Computed values

RPBE//rev-vdW-DF2 gives SiCl adlayer on the Cu(111) surface (slab cell with a surface area of 0.9 nm²) (remark: at best metastable in rev-vdW-DF2) a mean formation energy per adsorbate (7.8 per nm², against SiH4(g), HCl(g) and H2(g)) of -0.59 eV and a mean formation energy per adsorbate (8.9 per nm², against SiH4(g), HCl(g) and H2(g)) of -0.47 eV.
scalar-relativistic MP2 predicts that an isolated pair of neutral I and W atoms (lowest electronic state found, spin-unrestricted) (remark: unlike r2SCAN's) has a net number of unpaired spins (1.6 Å apart) of 1 and a net number of unpaired spins (1.8 Å apart) of 3.
HSE06 ΔSCF gives a Si atom (bonded to 4 Si at 2.31 to 2.54 Å; 2.5 Å from the defect's centre; 1.6 Å into the Si from the interface) at interstitial H (charge -1; 0.6 Å into the amorphous SiO2 from the interface) in a stack of Si(111)–SiO2 interface (remark: atoms' shifts narrowly missed their lab check; one small model of the interface; the frozen core made Si's shifts 12% too large in test molecules) a core-level Si 2p binding-energy shift (relative to the mean line inside the Si without the defect) of -1.33 eV.
rev-vdW-DF2 predicts that solid C15H30N3O6Sb (SMILES CCN(CC)C(=O)[O][Sb]([O]C(=O)N(CC)CC)[O]C(=O)N(CC)CC) (R-3 molecular crystal with 2 formula units in the primitive unit cell) has a mean Sb-O bond length of 2.097 Å, a shortest intermolecular Sb-H contact of 3.03 Å, a shortest intermolecular Sb-C contact of 3.85 Å and a shortest intermolecular O-H contact of 2.42 Å.
r2SCAN+rVV10 predicts that rocksalt-structured Al0.75Sc0.25N with substitutional Si (12.5% of cation sites) and charge-compensating cation vacancies (4.17% of cation sites) (zero external stress, random alloy modelled by one Al28Sc12Si6N48 SQS) has an effective coordination number of Al of 5.7, a mean bond length of Al of 2.040 Å, an effective coordination number of Sc of 5.8, a mean bond length of Sc of 2.155 Å, an effective coordination number of Si of 5.2 and a mean bond length of Si of 1.902 Å.
DD-r2SCAN gives B on Si's site next to Zn on Si's site in diamond cubic Si [Fd-3m] (net spin 1 μB at charge 0 and 0 μB at charge -1) (remark: the spin is unsure) a mass-weighted displacement ΔQ between the charge states (0/-1) of 1.19 amu^½ Å and a largest displacement of an atom between the charge states (0/-1) of 0.07 Å.
B2GP-PLYP-D3(BJ)//ωB97X-D3(BJ) gives gaseous SiH2(CF3) (name: dihydrido(trifluoromethyl)silicon) (remark: not checked against measurements) a vertical ionization energy of 9.49 eV, an adiabatic ionization energy (the cation is rearranged) of 6.63 eV, a vertical electron affinity of 1.47 eV and an anion vertical detachment energy of 2.74 eV.
ωB97M-V//ωB97X-D3(BJ) gives the gas-phase dissociation GaMe(OH)2⁺ → GaMe(OH)⁺ + OH (remark: not checked against measurements) a dissociation energy at 0 K of 1.12 eV.
transition-state theory on r2SCAN+rVV10 with RPBE's prefactor predicts that an isolated Mo adatom on Co(0001) with 25% Mn in the top layer (remark: not checked against measurements; the added element's arrangement is assumed) has a rate per path of hopping in the easiest direction (25 °C) of 85 s⁻¹, a rate per path of hopping in the easiest direction (100 °C) of 12000 s⁻¹, a rate per path of hopping in the easiest direction (250 °C) of 3.5e+06 s⁻¹ and a rate per path of hopping in the easiest direction (400 °C) of 8.1e+07 s⁻¹.
ωB97M-V//PBE0-D3(BJ) gives the gas-phase reaction SiH3OCH(CH2N(CH3)2)(CH3) → SiH3OCH(CH2NCH3)(CH3) + CH3 (remark: not checked against measurements) a reaction enthalpy at 298 K of 329.8 kJ/mol.
RPBE//r2SCAN+rVV10 predicts that the reaction O(surface) + 2 HBr(g) → 2 Br(surface) + H2O(g) on initially bare rutile TiO2(110), after replacing 1.7 O per nm² by 2 Br each (1.15 nm² cell) (remark: not checked against measurements; a rebuilt layer, which a real surface needn't reach; sensitive to the slab's thickness) has a mean reaction energy (from zero up to this coverage) of -0.38 eV and a mean reaction energy (from 0.9 per nm² up to this coverage) of -0.26 eV.
r2SCAN+rVV10//rev-vdW-DF2 predicts that AlCpCl2 adsorbed on Al/Ir-terminated IrAl(110) (remark: the same calculation in rev-vdW-DF2 missed its lab check) has an adsorption energy (negative if bound) of -3.56 eV and a formation energy (against Al(s), CH4(g), HCl(g) and H2(g)) of 0.66 eV.
r2SCAN+rVV10 predicts that tetrakis(dimethylamido)hafnium adsorbed on a full inhibitor layer of ethanethiol (bound by EtSH → C2H5S* + ½ H2; 6.3 per nm²), less one molecule per cell, on bare Ru(0001) (1.57 nm² cell) has a shortest distance from the molecule's H to an inhibitor's H of 2.23 Å, a height of the precursor's Hf above the undisturbed layer's top heavy atom of 3.7 Å and a net Bader charge of the adsorbed molecule of 0.01 e.
rev-vdW-DF2 predicts that one Rh atom on free-standing pristine monolayer 1H-NbS2 (where it lands) has a Bader charge of Rh of 0.10 e, a Hirshfeld moment of Rh of 0.00 μB, a net spin moment of 0 μB, a shortest Rh-S distance of 2.23 Å and a shortest Rh-Nb distance of 2.86 Å.
DFT-r2SCAN predicts that an O atom (neighbours Zn at 1.90 Å (which has 4 O), Zn at 2.05 Å (5 O), In at 2.11 Å (5 O); 2.38 Å from the defect) at interstitial H (charge 0; as H on metal; nearest metals Zn at 1.8 Å, Zn at 1.8 Å, Ga at 3.1 Å, In at 3.1 Å and Zn at 3.2 Å) in amorphous InGaZnO_x (In/Ga/Zn molar ratio 1/1/4) (remark: a learned potential made the glass; the structure isn't a minimum in HSE06; this form is never the stable one in HSE06) has an isotropic ¹⁷O hyperfine coupling of -40.0 MHz, a principal ¹⁷O hyperfine value (smallest in size) of -10.0 MHz, a principal ¹⁷O hyperfine value (middle in size) of -10.0 MHz and a principal ¹⁷O hyperfine value (largest in size) of -99.0 MHz.
PBEsol on HSE06 geometries gives a Mg–vacancy defect pair (Mg_{Si}–Va_{N}) in beta-Si3N4 (charge 0, spin 1/2, on the N site with 3 Si at a mean 1.73 Å, about Cs symmetry, nucleus: N with 3 Si at 1.69 to 1.77 Å, 4.64 Å from the atom with the most spin) (remark: this charge is never the stable one) an isotropic ¹⁴N hyperfine coupling a of 14.0 MHz, an axial ¹⁴N hyperfine coupling b (A∥ = a + 2b) of 2.45 MHz, a quadrupole coupling eQVzz/h of ¹⁴N of -1.85 MHz and a net spin on the atom (in its Voronoi cell) of 0.050 electrons.